Relaxed structures from a DFT study of F at the Σ5 (310)[001] symmetric tilt grain boundary in bcc Ta

They can include metastable forms and reference structures, such as a clean host or a free molecule. Learned potentials proposed many of the starting structures, and made any amorphous part.

A periodic cell (FTa152), relaxed in r2SCAN with the first 24 atoms held:
153
Lattice="9.9145 0 0 -3.3048 10.4508 0 0 0 27.0863" pbc="T T T"
Ta 5.351 3.346 0.003
Ta 3.698 8.571 0.003
Ta 8.88 0.221 0.756
Ta 2.652 3.876 0.762
Ta 7.227 5.446 0.756
Ta 1 9.101 0.762
Ta 0.131 5.196 1.032
Ta -1.521 10.422 1.032
Ta 4.112 1.633 1.996
Ta 0.39 2.349 1.955
Ta 2.46 6.859 1.996
Ta -1.262 7.575 1.955
Ta 3.286 4.246 25.09
Ta -0.436 4.962 25.131
Ta 1.633 9.471 25.09
Ta -2.088 10.188 25.131
Ta 0.958 2.584 26.054
Ta -0.695 7.809 26.054
Ta 3.478 1.263 26.324
Ta 8.053 2.833 26.33
Ta 1.826 6.488 26.324
Ta 6.401 8.059 26.33
Ta 6.177 0.733 27.083
Ta 4.524 5.959 27.083
Ta 7.125 2.406 2.049
Ta 5.474 7.632 2.049
Ta 5.135 4.537 2.743
Ta 3.48 9.76 2.742
Ta -1.274 4.444 3.168
Ta -2.93 9.669 3.166
Ta 2.112 4.321 3.3
Ta 0.459 9.542 3.303
Ta 2.073 1.279 4.113
Ta 8.653 1.278 4.094
Ta 0.422 6.503 4.123
Ta 7.005 6.504 4.097
Ta 5.456 1.298 4.274
Ta 3.805 6.525 4.275
Ta 7.036 3.415 5.125
Ta 5.377 8.642 5.124
Ta 0.4 3.333 5.228
Ta 3.788 3.335 5.214
Ta -1.25 8.559 5.234
Ta 2.132 8.556 5.226
Ta 0.426 0.247 6.225
Ta 7.047 0.245 6.23
Ta -1.213 5.472 6.228
Ta 5.409 5.485 6.229
Ta 3.705 0.209 6.26
Ta 2.052 5.441 6.268
Ta 2.068 2.321 7.278
Ta 8.691 2.321 7.292
Ta 5.421 2.351 7.256
Ta 0.433 7.534 7.304
Ta 3.766 7.579 7.269
Ta 7.057 7.557 7.289
Ta 3.689 4.435 8.293
Ta 7.096 4.448 8.277
Ta 2.014 9.662 8.314
Ta 5.422 9.676 8.278
Ta 0.451 4.389 8.402
Ta -1.213 9.594 8.39
Ta 3.642 1.289 9.231
Ta 2.054 6.47 9.282
Ta 0.476 1.307 9.402
Ta 7.014 1.265 9.408
Ta -1.162 6.509 9.43
Ta 5.421 6.522 9.365
Ta 5.389 3.402 10.193
Ta 3.756 8.7 10.221
Ta 7.077 8.55 10.342
Ta 8.753 3.338 10.356
Ta 2.335 3.29 10.823
Ta 0.676 8.475 10.801
F 5.206 5.385 11.274
Ta 1.893 0.198 11.485
Ta 4.879 0.945 11.521
Ta 0.398 5.43 11.522
Ta 8.74 0.257 11.572
Ta 7.347 5.376 11.682
Ta 3.207 6.349 11.713
Ta 7.262 2.497 12.499
Ta 5.71 8.148 12.656
Ta 3.034 9.228 12.744
Ta 0.189 2.486 12.782
Ta -1.451 7.585 12.802
Ta 4.828 3.828 12.911
Ta 0.314 9.708 13.525
Ta 2.854 1.893 13.553
Ta 1.209 7.133 13.621
Ta 2.156 4.547 13.675
Ta 5.506 1.211 14.279
Ta -0.62 5.025 14.339
Ta -2.374 10.287 14.273
Ta 3.959 6.838 14.38
Ta 6.412 5.429 14.574
Ta 4.764 10.449 14.584
Ta 7.741 2.925 15.447
Ta 1.065 2.812 15.59
Ta 4.289 3.402 15.631
Ta -0.589 8.071 15.626
Ta 6.236 8.136 15.608
Ta 2.347 8.913 15.565
Ta 3.082 0.68 16.276
Ta 1.358 5.995 16.416
Ta 9.463 0.793 16.734
Ta 7.874 6.003 16.743
Ta 6.122 0.957 16.857
Ta 4.472 6.08 16.865
Ta -0.431 3.933 17.645
Ta 6.187 3.967 17.708
Ta -2.072 9.19 17.7
Ta 4.484 9.167 17.676
Ta 2.765 3.923 17.764
Ta 1.11 9.169 17.877
Ta 1.21 1.818 18.688
Ta -0.433 7.029 18.715
Ta 4.443 1.898 18.773
Ta 7.838 1.885 18.802
Ta 2.805 7.115 18.78
Ta 6.184 7.117 18.802
Ta 1.211 4.96 19.771
Ta 4.531 5.001 19.811
Ta 7.823 4.981 19.797
Ta -0.465 10.2 19.813
Ta 2.9 10.24 19.827
Ta 6.162 10.201 19.796
Ta 2.836 2.856 20.827
Ta 1.185 8.082 20.833
Ta -0.434 2.891 20.852
Ta 6.185 2.9 20.859
Ta -2.093 8.112 20.869
Ta 4.533 8.12 20.856
Ta 1.188 0.753 21.856
Ta 4.586 0.755 21.866
Ta -0.455 5.968 21.854
Ta 2.932 5.973 21.86
Ta 7.828 0.834 21.961
Ta 6.168 6.055 21.957
Ta 4.608 3.938 22.809
Ta 2.955 9.161 22.808
Ta 1.225 3.912 22.96
Ta 7.806 3.912 22.992
Ta -0.426 9.141 22.973
Ta 6.151 9.136 22.991
Ta 2.92 1.723 23.783
Ta 1.267 6.947 23.783
Ta -0.465 1.848 23.919
Ta -2.118 7.072 23.918
Ta 5.947 1.936 24.342
Ta 4.292 7.161 24.344
Ta 6.293 5.028 25.041
Ta 4.639 10.25 25.038

A periodic cell (FTa151), relaxed in r2SCAN with the first 24 atoms held:
152
Lattice="9.9145 0 0 -3.3048 10.4508 0 0 0 27.0863" pbc="T T T"
Ta 5.351 3.346 0.003
Ta 3.698 8.571 0.003
Ta 8.88 0.221 0.756
Ta 2.652 3.876 0.762
Ta 7.227 5.446 0.756
Ta 1 9.101 0.762
Ta 0.131 5.196 1.032
Ta -1.521 10.422 1.032
Ta 4.112 1.633 1.996
Ta 0.39 2.349 1.955
Ta 2.46 6.859 1.996
Ta -1.262 7.575 1.955
Ta 3.286 4.246 25.09
Ta -0.436 4.962 25.131
Ta 1.633 9.471 25.09
Ta -2.088 10.188 25.131
Ta 0.958 2.584 26.054
Ta -0.695 7.809 26.054
Ta 3.478 1.263 26.324
Ta 8.053 2.833 26.33
Ta 1.826 6.488 26.324
Ta 6.401 8.059 26.33
Ta 6.177 0.733 27.083
Ta 4.524 5.959 27.083
Ta 7.127 2.425 2.051
Ta 5.47 7.643 2.055
Ta 5.118 4.559 2.752
Ta 3.467 9.784 2.754
Ta -1.285 4.472 3.191
Ta -2.939 9.698 3.183
Ta 2.1 4.341 3.32
Ta 0.446 9.567 3.313
Ta 8.633 1.319 4.116
Ta 0.411 6.541 4.138
Ta 6.987 6.537 4.116
Ta 2.058 1.322 4.15
Ta 5.437 1.345 4.298
Ta 3.787 6.559 4.3
Ta 5.358 8.688 5.144
Ta 6.998 3.463 5.174
Ta 0.379 3.377 5.27
Ta 3.764 3.383 5.268
Ta -1.275 8.609 5.253
Ta 2.114 8.614 5.252
Ta 0.405 0.309 6.255
Ta 3.67 0.265 6.289
Ta 7.011 0.32 6.262
Ta -1.252 5.513 6.263
Ta 2.034 5.479 6.296
Ta 5.376 5.527 6.27
Ta 5.343 2.422 7.346
Ta 8.651 2.408 7.347
Ta 0.393 7.598 7.313
Ta 3.742 7.647 7.284
Ta 7.021 7.614 7.307
Ta 2.047 2.377 7.379
Ta 5.374 9.774 8.295
Ta 0.401 4.445 8.439
Ta 3.696 4.513 8.402
Ta 6.994 4.516 8.391
Ta -1.23 9.697 8.411
Ta 1.984 9.764 8.365
Ta 2.017 6.548 9.294
Ta 3.61 1.383 9.437
Ta 7.016 1.433 9.42
Ta -1.201 6.588 9.409
Ta 5.371 6.592 9.431
Ta 0.38 1.367 9.493
Ta 3.713 8.758 10.233
Ta 7.031 8.642 10.345
Ta 8.686 3.444 10.488
Ta 5.207 3.515 10.455
Ta 2.132 3.429 10.679
Ta 0.65 8.443 10.823
Ta 5.262 0.594 11.38
Ta 1.878 0.204 11.495
Ta 0.371 5.453 11.532
Ta 7.098 5.632 11.477
Ta 3.329 6.189 11.639
Ta 8.529 0.337 11.688
F 5.71 4.301 12.454
Ta 5.655 8.011 12.543
Ta 7.164 2.73 12.64
Ta 0.241 2.452 12.805
Ta -1.487 7.603 12.823
Ta 3.019 8.961 12.798
Ta 3.095 1.967 13.213
Ta 0.342 9.701 13.475
Ta 1.177 7.008 13.62
Ta 2.343 4.511 13.73
Ta 5.714 1.015 14.136
Ta -2.305 10.294 14.22
Ta -0.673 4.934 14.27
Ta 6.234 5.243 14.437
Ta 3.946 6.92 14.451
Ta 4.817 10.223 14.607
Ta 7.858 2.806 15.441
Ta 1.2 2.753 15.49
Ta 4.522 3.107 15.524
Ta 6.364 7.982 15.535
Ta -0.561 8.081 15.632
Ta 2.257 8.858 15.555
Ta 3.177 0.651 16.172
Ta 1.351 5.966 16.409
Ta 7.896 5.928 16.631
Ta 9.56 0.738 16.68
Ta 6.196 0.867 16.801
Ta 4.538 5.934 16.802
Ta -0.381 3.896 17.584
Ta 2.846 3.855 17.607
Ta 6.251 3.899 17.648
Ta 4.527 9.059 17.587
Ta -2.033 9.148 17.686
Ta 1.138 9.146 17.896
Ta 1.277 1.797 18.631
Ta 4.496 1.85 18.716
Ta 7.895 1.847 18.744
Ta -0.416 6.974 18.675
Ta 6.228 7.05 18.748
Ta 2.852 7.056 18.725
Ta 1.256 4.918 19.7
Ta 4.56 4.944 19.746
Ta 6.194 10.157 19.75
Ta 7.863 4.941 19.767
Ta -0.437 10.17 19.812
Ta 2.944 10.201 19.798
Ta 2.865 2.824 20.791
Ta -0.396 2.862 20.812
Ta 6.214 2.87 20.822
Ta 1.218 8.047 20.808
Ta -2.074 8.073 20.841
Ta 4.558 8.078 20.81
Ta 1.209 0.729 21.831
Ta 4.607 0.736 21.84
Ta -0.428 5.943 21.824
Ta 2.948 5.943 21.816
Ta 7.858 0.805 21.927
Ta 6.187 6.026 21.924
Ta 4.619 3.914 22.786
Ta 2.971 9.138 22.786
Ta 1.243 3.896 22.931
Ta 7.822 3.897 22.97
Ta -0.41 9.124 22.959
Ta 6.164 9.114 22.969
Ta 2.934 1.708 23.77
Ta 1.285 6.93 23.769
Ta -0.451 1.838 23.899
Ta -2.109 7.057 23.906
Ta 5.95 1.928 24.335
Ta 4.293 7.152 24.34
Ta 6.295 5.019 25.028
Ta 4.645 10.246 25.026

A periodic cell (FTa152), relaxed in r2SCAN with the first 24 atoms held:
153
Lattice="9.9145 0 0 -3.3048 10.4508 0 0 0 27.0863" pbc="T T T"
Ta 5.351 3.346 0.003
Ta 3.698 8.571 0.003
Ta 8.88 0.221 0.756
Ta 2.652 3.876 0.762
Ta 7.227 5.446 0.756
Ta 1 9.101 0.762
Ta 0.131 5.196 1.032
Ta -1.521 10.422 1.032
Ta 4.112 1.633 1.996
Ta 0.39 2.349 1.955
Ta 2.46 6.859 1.996
Ta -1.262 7.575 1.955
Ta 3.286 4.246 25.09
Ta -0.436 4.962 25.131
Ta 1.633 9.471 25.09
Ta -2.088 10.188 25.131
Ta 0.958 2.584 26.054
Ta -0.695 7.809 26.054
Ta 3.478 1.263 26.324
Ta 8.053 2.833 26.33
Ta 1.826 6.488 26.324
Ta 6.401 8.059 26.33
Ta 6.177 0.733 27.083
Ta 4.524 5.959 27.083
Ta 7.124 2.409 2.048
Ta 5.47 7.634 2.049
Ta 5.128 4.542 2.742
Ta 3.477 9.765 2.744
Ta -1.281 4.449 3.168
Ta -2.934 9.673 3.168
Ta 2.103 4.324 3.305
Ta 0.455 9.549 3.303
Ta 2.065 1.283 4.118
Ta 8.646 1.283 4.097
Ta 0.411 6.51 4.125
Ta 6.996 6.51 4.098
Ta 5.448 1.308 4.272
Ta 3.796 6.534 4.277
Ta 7.022 3.423 5.132
Ta 5.369 8.643 5.132
Ta 0.388 3.341 5.234
Ta 3.775 3.343 5.217
Ta -1.261 8.562 5.234
Ta 2.121 8.564 5.227
Ta 0.418 0.248 6.223
Ta 7.037 0.259 6.226
Ta -1.236 5.479 6.234
Ta 5.385 5.489 6.23
Ta 3.688 0.218 6.256
Ta 2.04 5.444 6.263
Ta 5.389 2.372 7.25
Ta 2.05 2.329 7.285
Ta 8.681 2.334 7.301
Ta 0.405 7.542 7.304
Ta 3.747 7.593 7.273
Ta 7.03 7.563 7.299
Ta 3.666 4.473 8.314
Ta 7.038 4.469 8.293
Ta 2.006 9.692 8.305
Ta 5.398 9.701 8.286
Ta 0.417 4.388 8.393
Ta -1.231 9.603 8.388
Ta 3.633 1.289 9.231
Ta 2.007 6.496 9.271
Ta 0.454 1.299 9.417
Ta 6.991 1.299 9.372
Ta 5.373 6.551 9.404
Ta -1.213 6.517 9.455
Ta 3.666 8.716 10.241
Ta 8.67 3.329 10.255
Ta 5.298 3.491 10.251
Ta 7.067 8.597 10.353
Ta 2.308 3.262 10.806
Ta 0.674 8.465 10.801
Ta 1.98 0.156 11.485
Ta 8.715 0.229 11.516
Ta 4.939 0.899 11.508
Ta 0.386 5.446 11.472
Ta 6.887 5.533 11.549
Ta 3.39 6.158 11.545
Ta 7.163 2.391 12.419
F -1.12 3.995 12.397
Ta 5.66 7.931 12.534
Ta 0.257 2.256 12.79
Ta -1.449 7.576 12.787
Ta 3.144 9.205 12.798
Ta 4.847 3.864 12.864
Ta 2.913 1.833 13.559
Ta 2.147 4.454 13.573
Ta 1.288 7.072 13.551
Ta 0.428 9.659 13.553
Ta 5.571 1.236 14.329
Ta 3.992 6.529 14.283
Ta -2.275 10.182 14.287
Ta -0.544 5.034 14.446
Ta 8.156 0.137 14.543
Ta 6.495 5.319 14.601
Ta 6.172 8.115 15.509
Ta 2.532 8.775 15.547
Ta 1.108 2.771 15.575
Ta 7.805 2.882 15.56
Ta 4.206 3.507 15.589
Ta -0.529 8.002 15.593
Ta 3.105 0.651 16.307
Ta 1.481 5.901 16.322
Ta 9.531 0.762 16.741
Ta 7.888 6.002 16.756
Ta 4.49 6.118 16.847
Ta 6.159 0.889 16.878
Ta -0.383 3.921 17.657
Ta 6.189 3.944 17.708
Ta -2.047 9.145 17.654
Ta 4.541 9.16 17.687
Ta 2.808 3.893 17.817
Ta 1.161 9.126 17.816
Ta 1.239 1.784 18.69
Ta -0.406 7.023 18.709
Ta 4.479 1.868 18.777
Ta 7.868 1.879 18.803
Ta 2.837 7.1 18.778
Ta 6.209 7.104 18.8
Ta 1.227 4.946 19.785
Ta 4.565 4.992 19.823
Ta 7.846 4.964 19.802
Ta -0.428 10.17 19.786
Ta 2.914 10.216 19.819
Ta 6.192 10.186 19.79
Ta 2.859 2.839 20.824
Ta 1.205 8.068 20.824
Ta -0.413 2.875 20.857
Ta 6.204 2.885 20.865
Ta -2.069 8.104 20.86
Ta 4.555 8.111 20.859
Ta 1.211 0.736 21.853
Ta 4.599 0.737 21.864
Ta -0.441 5.961 21.853
Ta 2.947 5.962 21.862
Ta 7.843 0.819 21.956
Ta 6.189 6.044 21.959
Ta 4.619 3.928 22.813
Ta 2.966 9.153 22.809
Ta 1.238 3.904 22.962
Ta 7.817 3.904 22.993
Ta -0.414 9.131 22.965
Ta 6.164 9.13 22.992
Ta 2.928 1.715 23.782
Ta 1.277 6.94 23.782
Ta -0.456 1.841 23.917
Ta -2.108 7.068 23.918
Ta 5.954 1.93 24.341
Ta 4.3 7.156 24.342
Ta 6.298 5.026 25.04
Ta 4.644 10.249 25.039
